r2SCAN+rVV10 gives VTi2NaSe4 (P-3m1) (element: Na) a computed electronic band gap of the fully Na-deintercalated structure of 0.00 eV.
r2SCAN+rVV10 predicts that Li25Na8F33 (P-1) has a total magnetic moment per atom of 0.00 μB/atom.